We ran HSE06 on an yttrium–fluorine defect pair (Y<sub>Hf</sub>–F<sub>i</sub>) in baddeleyite-type HfO<sub>2</sub> (remark: Y_Hf–F_i can rearrange into a lower defect; F_i can rearrange into a lower defect) and found that its binding energy of the complex ((Y<sub>Hf</sub>–F<sub>i</sub>) (q = -2) formed from Y<sub>Hf</sub> (q = -1) + F<sub>i</sub> (q = -1), positive = bound) is 0.24 eV.

We ran r2SCAN on the (103) Ce1 Mn2 Si2 surface in I4/mmm (terminated by Mn over Si) and found that its E<sub>surf</sub> is 1.24 J m-2.

We ran HSE06 on a substitutional lithium impurity at the cadmium site (Li<sub>Cd</sub>) in Cd<sub>4</sub>Te<sub>2</sub>SeS in I-42m, no. 121 and found that its (0/1-) charge transition level above the VBM is 0.07 eV and its (0/1-) charge transition level below the CBM is 1.31 eV.

We ran HSE06 on BeZnGe<sub>2</sub>As<sub>4</sub>(110) surface in I-4, no. 82 (top layer As, then ZnGe, from the bulk band edges) and found that its valence band maximum below the vacuum level is 5.24 eV.

When AuI(101) surface in P4<sub>2</sub>/ncm, no. 138 (top layer half a layer of Au, then I, from the bulk band edges) is calculated with HSE06, the valence band maximum below the vacuum level is 5.72 eV.

When interstitial B in alpha-Si3N4 in P31c is calculated with r²SCAN with HSE06 band edges (remark: further charges may be stable), the unpaired electron number in the q = -3 state is 0.00.

When CsCl-type YMg(100) surface (top layer Mg, then Y and, on the other side, top layer Y, then Mg) is calculated with r2SCAN, the average surface energy is 1.03 J m-2 and the tensile surface stress averaged over both faces and all in-plane directions is 1.4 N/m.

We ran r2SCAN on the (10-11) surface of TiNbC in P3m1 (ending in Ti over C) and found that its work function is 3.87 eV.